According to SCAN+rVV10, a MgScZrIr(110) slab in F4̄3m (film thickness 4.7 Å) has a work function of 3.86 eV.

At the HSE06 level, MgNi₂P₂ in I4/mmm shows a theoretical band gap of 0.00 eV.

At the PBEsol+U level, an iodine-on-sulfur substitution (site 1 of 2) in Zn₃S₂Te in P3m1 (25% I substitution) (remark: doubtful) shows a net spin moment of the cell of 0.443 μB and a largest spin moment on one atom of 0.067 μB.

At the PBEsol level, a copper-on-nickel substitution in Mo₂RuNi in P4/mmm (on 1 of 8 sublattice sites) shows a density of states within about 0.4 eV of the Fermi level of 0.693 states/eV per atom.